DFT results

DFT (r2SCAN) run on tetragonal EuN2Y (space group P4/nmm, No. 129) finished: crystallographic density Dx = 7.29 g/cm³, energy above the lowest-energy combination of other phases = 17 meV/atom, cohesive energy Ec = 5.48 eV atom⁻¹, electronic density of states at the Fermi level N(EF) = 0.77 per eV per atom
DFT (r2SCAN) run on tetragonal AuCu2Zn (space group P4/nmm, No. 129) finished: crystallographic density Dx = 12.00 g/cm³, cohesive energy Ec = 3.26 eV atom⁻¹, electronic density of states at the Fermi level N(EF) = 0.291 per eV per atom